First-principles data

Cu2Al [Cmc21] | HSE | volume: 13.2 Å³ per atom
rhombohedral moly disulfide | GFN1-xTB (tight binding) (remark: doubtful: it relaxed to a cell whose proportions differ from the given one's by over 8%) | calculated band gap: 1.05 eV
monoclinic ordered Cs<sub>0.5</sub>Rb<sub>0.5</sub>H<sub>2</sub>N [Pm], -1.5% biaxial strain in the (001) plane | DD-r2SCANH | calculated band gap: 5.23 eV
AuPS2 [Cm] | HSE06+D3 | lattice constant a: 11.66 Å | lattice constant b: 3.582 Å | lattice constant c: 4.312 Å | density: 5.501 g/cm³ | mean distance to the nearest neighbour: 2.080 Å | β of the conventional cell: 101.8 °
cubic Mg<sub>4</sub>GaNbO<sub>8</sub> [F-43m] | PET-MAD-S 1.6 (machine-learned potential) (remark: without LO-TO splitting) | highest zone-center phonon frequency: 830 cm⁻¹
Ga3PAsSb [Imm2] | PET-OMAD-S (machine-learned potential) (remark: without LO-TO splitting) | highest zone-center phonon frequency: 326 cm⁻¹
tetragonal BaPdGe<sub>3</sub> [I4mm], at 2 GPa | MACE-MPA-0 (machine-learned potential) (remark: without LO-TO splitting) | highest zone-center phonon frequency: 193 cm⁻¹
tetragonal Au<sub>4</sub>ZnGe<sub>2</sub> [P4/mmm] | optB88-vdW | density of states within about 0.2 eV of the Fermi level: 0.220 states/eV per atom
monoclinic NiSiP<sub>2</sub> [C2] | HSE | volume: 16.5 Å³ per atom
monoclinic magnesium metastannate [P2<sub>1</sub>/m] | LDA | lowest optical phonon at the zone centre (negative if imaginary): 92.71 cm⁻¹
monoclinic Mo<sub>3</sub>Ni<sub>2</sub> [C2/m] | optB86b-vdW | density of states within about 0.2 eV of the Fermi level: 0.521 states/eV per atom
KRbMg3GeP4 [P2], +2.4% uniaxial strain along [001] | GGA-PBEsol | volume: 24.9 Å³ per atom
cubic Cs<sub>2</sub>RbRhCl<sub>6</sub> [Fm-3m], +1.5% shear strain between [110] and [001] | GGA-PBEsol (remark: without LO-TO splitting) | highest zone-center phonon frequency: 330 cm⁻¹
AgCl₆IrRb₂ [I4/m] | GGA-PBEsol (remark: doubtful) | mean electronic relative permittivity: 5.089 | long-wavelength refractive index (mean over directions): 2.256
Ga5Sn [Cmmm] | r²SCAN | formation energy: 0.18 eV per atom
tetragonal Ga<sub>2</sub>BP<sub>3</sub> [I-4m2] | r²SCAN | formation energy: -0.31 eV per atom
trigonal Ba<sub>3</sub>HfZrTiO<sub>9</sub> [P3m1], -1% biaxial strain in the (0001) plane | LDA | calculated band gap: 2.53 eV
monoclinic Au<sub>2</sub>ZnSiS<sub>2</sub>Se<sub>2</sub> [C2] | r2SCAN+SOC | volume: 22.3 Å³ per atom
trigonal ordered Sn<sub>1.5</sub>Si<sub>1.5</sub>C [P3m1] | r²SCAN | calculated band gap: 0.00 eV
monoclinic InAlSe<sub>3</sub> [C2/m], at 6 GPa | vdW-DF-cx | volume: 23.3 Å³ per atom
Hg₂Zn₄TeSSe₄ [C2] | GGA-PBEsol | calculated smallest direct gap: 0.312 eV
rhombohedral perovskite lanthanum gallium oxide, +3.6% biaxial strain in the (0001) plane | HSE06+BSE | refractive index at 589 nm with excitons: 2.219
monoclinic SiSe<sub>2</sub>F<sub>5</sub> [C2/m] | LDA (remark: doubtful: it includes the strain energy of another functional's geometry) | formation energy: -2.31 eV per atom
rhombohedral Mg<sub>2</sub>Co<sub>3</sub>Ga [R-3m], +2% biaxial strain in the (0001) plane, other dimensions held | LDA (VWN) | net magnetic moment: 0.58 μB per atom